We ran LAK on r2SCAN geometries on an O atom (bonded to 1 In, 1 Ga and 1 Zn at 1.84 to 2.07 Å) in InGaZnO<sub>4</sub> in the amorphous phase (defect-free, quenched sample 2) (remark: such values missed their lab check; a learned potential made the glass) and found that its ¹⁷O quadrupolar coupling constant C_Q is 3.99 MHz. We ran rev-vdW-DF2//r2SCAN+rVV10 on the reaction OH* + OctPO3H2 → C8H18O3P* + H2O (OctPO3H2 = octylphosphonic acid) on methylated amorphous SiO<sub>2</sub> with 2.8 Si-CH<sub>3</sub>/nm² and 1.4 OH/nm² (model of SiOCH) (2.90 nm² cell) (remark: not checked against measurements; one patch of a glass that a learned potential made; the slab may have a lower form) and found that its energy of the adsorbed products relative to the separated reactants is -0.87 eV, its reaction energy including product desorption, relative to the separated reactants is -0.42 eV and its E<sub>des</sub> of the gaseous product is 0.45 eV.